FeBe3 in P4/mmm, +0.8% uniaxial strain along [110] by DFT-PBEsol (remark: not the ground state) => mean ε_trans -0.170 %
YNi3Al2 in Cmmm by PET-OMat-S (machine-learned potential) => atomic volume 15 Å³ per atom